Computed values

* Al3Pt2La (C2/m): r2SCAN meta-GGA density 8.92 g/cm³, energy above competing phases 20 meV/atom, cohesive energy 5.45 eV/atom, states at Fermi level 0.45 per eV per atom
* Ir2SrO6 (P-31m): r2SCAN meta-GGA density 7.46 g/cm³, energy above competing phases 13 meV/atom, cohesive energy 5.08 eV/atom
* distrontium cerate (Pbam): r2SCAN meta-GGA density 5.51 g/cm³, energy above competing phases -36 meV/atom, cohesive energy 6.04 eV/atom
* Y2CoIn6 (Cmmm): r2SCAN meta-GGA density 6.98 g/cm³, energy above competing phases 215 meV/atom, cohesive energy 3.29 eV/atom, states at Fermi level 0.53 per eV per atom
* Mn3Hf2Ge (P6_3/mmc): r2SCAN meta-GGA density 10.23 g/cm³, energy above competing phases 50 meV/atom, cohesive energy 4.74 eV/atom, states at Fermi level 0.47 per eV per atom
* Ag3MgCa2 (P2_1/m): r2SCAN meta-GGA density 4.99 g/cm³, energy above competing phases 4 meV/atom, cohesive energy 2.69 eV/atom, states at Fermi level 0.50 per eV per atom
* InBi3S6 (R3m): r2SCAN+rVV10 density 6.16 g/cm³, energy above competing phases 42 meV/atom, cohesive energy 3.37 eV/atom
* Al2Fe2S5 (P2/c): r2SCAN+rVV10 density 3.18 g/cm³, cohesive energy 4.50 eV/atom
* Ag4BaAs2 (P4_2/mnm): r2SCAN meta-GGA density 7.91 g/cm³, energy above competing phases 24 meV/atom, cohesive energy 3.15 eV/atom, states at Fermi level 0.18 per eV per atom
* K2GeSe3 (P-1): r2SCAN+rVV10 density 3.49 g/cm³, energy above competing phases -10 meV/atom, cohesive energy 3.34 eV/atom [observed: density = 3.48 g/cm³ (triclinic, directly measured density)]
* MoZrN2 (P6_3/mmc): r2SCAN meta-GGA density 8.13 g/cm³, energy above competing phases 263 meV/atom, cohesive energy 6.24 eV/atom, states at Fermi level 0.23 per eV per atom
* Cs15SrTa8I48 (C2): r2SCAN+rVV10 density 5.30 g/cm³, energy above competing phases 18 meV/atom, cohesive energy 3.22 eV/atom, states at Fermi level 0.10 per eV per atom
* Hg2Ag2BaO4 (P4/nbm): r2SCAN meta-GGA density 8.24 g/cm³, energy above competing phases -11 meV/atom, cohesive energy 3.18 eV/atom
* AlLu4N3 (P6_3/mmc): r2SCAN meta-GGA density 10.10 g/cm³, energy above competing phases 65 meV/atom, cohesive energy 6.01 eV/atom, states at Fermi level 0.23 per eV per atom
* Cd3TeS2 (Fdd2): r2SCAN+rVV10 density 5.25 g/cm³, energy above competing phases 23 meV/atom, cohesive energy 2.78 eV/atom
* GeSiTe3 (P2_1/c): r2SCAN meta-GGA density 4.41 g/cm³, energy above competing phases 60 meV/atom, cohesive energy 3.10 eV/atom